Calculated properties

the reaction H2* + O* → OH* + H* on Mo(321) was studied in harmonic transition-state theory on r²SCAN+rVV10//rev-vdW-DF2 (remark: the same calculation in rev-vdW-DF2 missed its lab check on barriers), where its log10 k_fwd (s⁻¹ per site, unit coverages) at 200 °C equals 3.0, its log10 k_fwd (s⁻¹ per site, unit coverages) at 300 °C equals 4.7, its log10 k_fwd (s⁻¹ per site, unit coverages) at 400 °C equals 5.9 and its common logarithm of the rate constant of the back reaction in s⁻¹ per site, at 300 °C and unit coverages equals 2.3.